Calculated properties

## CdCaAsCl (space group P-6m2)
PBE+D3(BJ) results
formation energy: -1.09 eV/atom

## A15 PtNb3, +3% biaxial strain in the (111) plane
DFT (PBE) results
density of electronic states g(E) within roughly 0.2 eV on either side of the Fermi level: 1.231 states/eV per atom

## ordered ZrNiGe0.25Si0.75 (space group Pm)
DFT (PBEsol) results
mass per unit volume: 7.088 g/cc
mean nearest-neighbor separation: 2.470 Å
length of lattice vector a: 6.448 Å
b lattice parameter: 3.796 Å
cell parameter along the c axis: 7.242 Å
β angle of the conventional unit cell: 90.21 °

## Al2PtCo (space group P4/mmm), +2% biaxial strain in the (001) plane
DFT (PBE) results
V/N: 13.5 Å³ per atom

## ordered InP0.5As0.5 (space group P-4m2)
GFN1-xTB (tight binding) results
total-energy difference E − E_Cm: -2.55 meV per atom

## GaSc5YN7 (space group Cm), +1.6% biaxial strain in the (001) plane
PET-OMAD-S+D3(BJ) (machine-learned potential) results
V/N: 11.4 Å³ per atom

## VRu2NbO8 (space group Pm)
DFT (PBEsol) results
net spin moment: 0.10 μB/atom

## ordered Cd0.5Zn0.5Se (space group P3m1)
DFT (PBE) results
bulk modulus B_0: 49 GPa

## vanadium(IV) sulfide, nanosheet, -2.4% biaxial strain in its plane
DFT (r2SCAN) results
remark: doubtful
net spin moment: 0.21 μB/atom

## ZnCs2SeSO6 (space group R-3m), -0.5% biaxial strain in the (0001) plane
MACE-MPA-0 (machine-learned potential) results
strain energy: 0.337 meV per atom
mean biaxial stress (tension positive): -0.594 GPa

## RuIr2NbO8 (space group Cmm2)
DFT (PBE) results
remark: doubtful: it includes the strain energy of another functional's geometry
formation energy: -1.29 eV/atom

## AlB3N3P (space group Imm2)
GFN1-xTB (tight binding) results
remark: without LO-TO splitting
highest phonon wavenumber at q = 0 (without LO–TO splitting): 1148 cm-1